Calculated properties

formula; case; functional; minimum Ru–O bond length [Å]; Ru-O bond length (max) [Å]; height relative to the topmost heavy atom of the surface before adsorption [Å]
chlorinated rutile TiO2(110), with 2.6 terminal Cl and 2.6 bridging Cl per nm²; Ru atom (bonded to 4 O) of intact adsorbed RuO4, coverage 0.87 per nm²; r2SCAN+rVV10; 1.67; 1.71; 0.6